The N interstitial in monoclinic As₂Te₃ was studied in r2SCAN+rVV10 (remark: this charge state isn't settled), where its nearest-neighbour N–As distance, charge state -1 equals 1.77 Å.